At the LDA level, a neutral Si vacancy in Ge3Si in C2/m (under +1% of biaxial strain in the (11-20) plane, 32-atom cell) shows a calculated energy gap between occupied and unoccupied states of 0.000 eV. At the GGA-PBEsol level, Nb₂TaP₃ in C2 shows a calculated energy gap between occupied and unoccupied states of 0.000 eV. According to LDA, Si-site P (PSi) (site 2 of 3) in ordered Ge₀.₇Si₀.₃ in R3m (1 out of 12) has a calculated energy gap between occupied and unoccupied states of 0.000 eV. According to GGA-PBE, a neutral Sb-on-In antisite (SbIn) (next to 1 As and 3 Sb) in ordered In₀.₆Al₀.₄As₀.₄Sb₀.₆ in Cm (periodic cell with 30 atoms) has a calculated energy gap between occupied and unoccupied states of 0.000 eV. According to HSE06@PBE, a neutral O vacancy (next to 1 Al and 1 Ta) in Sr3Al3Si2TaO14 in P321 (46-atom cell) has a calculated energy gap between occupied and unoccupied states of 3.276 eV. At the GGA-PBE level, S substituting for As in InAs in I-4m2 (under -1% of biaxial strain in the (001) plane, 12.5% S) shows a calculated energy gap between occupied and unoccupied states of 0.000 eV. According to PBE+D3(BJ), Ga-site Hg (HgGa) (site 3 of 4) in ordered In₀.₂Ga₀.₈Sb in Cm (1 out of 12) has a calculated energy gap between occupied and unoccupied states of 0.000 eV. According to PBE0, O-site N (NO) (next to 3 Mg and 2 Zn) in ordered Mg₀.₅Zn₀.₅O in P6̄m2 (1 out of 16) has a calculated energy gap between occupied and unoccupied states of 2.122 eV, a total spin magnetic moment of the cell of 1 Bohr magnetons and a maximum local spin moment of 0.389 Bohr magnetons. According to PBEsol+D3(BJ), Se-site Br (BrSe) (site 1 of 2) in ordered In₀.₂₅Ga₀.₇₅Se₀.₅S₀.₅ in P3m1 (with 25% bromine) has a calculated energy gap between occupied and unoccupied states of 0.000 eV. According to r²SCAN, a neutral O-site vacancy (v_O) (next to 1 Mn and 3 V) in V₃MnLi₂O₈ in R3 (periodic cell with 28 atoms) has a calculated energy gap between occupied and unoccupied states of 0.135 eV. According to r²SCAN, a neutral P-site vacancy (VP) (next to 1 Al, 1 Ga and 2 In) in AlGaInP₃ in Cm (+1.6% biaxial strain in the (100) plane of the ordered structure, 36-atom supercell) has a calculated energy gap between occupied and unoccupied states of 0.000 eV. According to GGA-PBE, the neutral Hg self-interstitial (Hgᵢ) in ordered HgSe₀.₂₅Te₀.₇₅ in R3m (periodic cell with 32 atoms) has a calculated energy gap between occupied and unoccupied states of 0.000 eV.